First-principles data

When monoclinic Nb2Ta2CN3 (Pm) is calculated with SevenNet-l3i5 (machine-learned potential), the energy of formation is -0.91 eV/atom.
We ran r²SCAN+SOC on trigonal ordered In0.25Ga0.75P0.25As0.75 (P3m1) and found that its energy of formation is -0.40 eV/atom.
We ran PBEsol on Na2GeSeTe (P21/m) and found that its energy of formation is -0.64 eV/atom.
We ran r2SCAN on rhombohedral ordered Cd0.6Zn0.4S0.6Se0.4 (R3m) and found that its energy of formation is -0.84 eV/atom.
When monoclinic In4GeO8 (C2/m) is calculated with LDA (remark: doubtful: it includes the strain energy of another functional's geometry), the energy of formation is -1.80 eV/atom.
When tetragonal SrMg6Al2 (P4/mmm) is calculated with HSE06, the energy of formation is -0.09 eV/atom.
We ran vdW-DF2 on SrGa4O7 (C2/c) and found that its energy of formation is -2.27 eV/atom.
When rhombohedral Cu2TeF6 (R-3) is calculated with RPA@r²SCAN, the energy of formation is -1.47 eV/atom.
When hexagonal CuCo5 (P-62m) is calculated with mBEEF, the energy of formation is 0.03 eV/atom.
We ran LDA on Cd2HgS2Te (Imm2) (remark: doubtful: it includes the strain energy of another functional's geometry) and found that its energy of formation is -0.41 eV/atom.
We ran PET-MAD-S 1.6 (machine-learned potential) on Sr4Ir4AlGaSi2 (I4mm) and found that its energy of formation is -0.72 eV/atom.
When tetragonal BaAuInGe2 (I-4m2) is calculated with r2SCAN, the energy of formation is -0.46 eV/atom.
We ran PET-MAD-S 1.6 (machine-learned potential) on rhombohedral KNS3 (R3m) and found that its energy of formation is -0.09 eV/atom.
We ran LDA on rhombohedral MgCd2WO6 (R3) (remark: doubtful: it includes the strain energy of another functional's geometry) and found that its energy of formation is -2.16 eV/atom.
We ran HSE06 on orthorhombic MnFeCo2Ni8 (Fmm2) (remark: doubtful: the cell isn't fully relaxed) and found that its energy of formation is -0.19 eV/atom.
When Hg2SnGeAs2P2 (C2) is calculated with HSE06, the energy of formation is -0.02 eV/atom.
We ran r²SCAN+rVV10 on Cd5SSe3Te (R3m) and found that its energy of formation is -0.68 eV/atom.
We ran r2SCAN on ScIn2Te2S2 (Cm) and found that its energy of formation is -0.92 eV/atom.
We ran LDA on trigonal SrPbZn2O2S2 (P3m1) (remark: doubtful: it includes the strain energy of another functional's geometry) and found that its energy of formation is -1.56 eV/atom.
We ran SG4 on cubic V2MoCu (Fm-3m) and found that its energy of formation is 0.12 eV/atom.
We ran PET-OMAD-S (machine-learned potential) on orthorhombic Y2Ir2In (Immm) and found that its energy of formation is -0.75 eV/atom.
When Fr2CdH4 (I4/mmm) is calculated with r2SCAN, the energy of formation is -0.12 eV/atom.
When monoclinic CsAlTe2 (C2/c) is calculated with PET-OMAD-S (machine-learned potential), the energy of formation is -0.80 eV/atom.
We ran r2SCAN on tetragonal Hf2CO (P4/nmm) and found that its energy of formation is -1.76 eV/atom.
When tetragonal PtCuAl2 (I-4m2) is calculated with SevenNet-l3i5 (machine-learned potential), the energy of formation is -0.64 eV/atom.
When Mo4MgGeC2 (P-6m2) is calculated with r²SCAN+SOC, the energy of formation is -0.05 eV/atom.
We ran PBEsol on monoclinic Y3LuSb2Te2 (Cm) and found that its energy of formation is -1.28 eV/atom.
When rhombohedral Ti2BTe (R-3m) is calculated with PET-OMat-S (machine-learned potential), the energy of formation is -0.56 eV/atom.
When tetragonal ordered Cs0.5Rb1.5Se (P-4m2) is calculated with PBEsol, the energy of formation is -1.06 eV/atom.
When cubic Ga4As3Bi (P-43m) is calculated with PBEsol, the energy of formation is -0.17 eV/atom.
When rhombohedral Pb3SnO6 (R-3) is calculated with r²SCAN+rVV10, the energy of formation is -1.37 eV/atom.
We ran PET-OMat-S (machine-learned potential) on In3Au4Sn (Im-3m) and found that its energy of formation is -0.10 eV/atom.